Computed values

crystal	symmetry	system	theory	surface energy [J/m²]
Rh3Te4	C2/m	(001) surface, 17.8 Å film	PET-MAD-S 1.6 (machine-learned potential)	1.12
ScAlN2	P-6m2	(11-20) surface, 3.5 Å film	LDA	1.66
TiTaNb<sub>2</sub>C<sub>4</sub> (110) surface	P4mm, #99	11.1 Å thick layer	PET-MAD-S 1.6 (machine-learned potential)	1.59
ScCoSi (010) surface	Pnma, #62	7.9 Å thick layer	MACE-MPA-0 (machine-learned potential)	1.98